[HSE06] regular Si-Si bond with added H and F near the interface of SiO2 on Si(001) (model 3), distance from interface 1 into the Si: 1.6 Å (remark: one site in one model; the defect moves or rebonds away from this site; its depth differs with its charge; this method missed its lab check): isotropic Si-29 hyperfine coupling of the atom with the most spin (charge state +1) = -250.4 MHz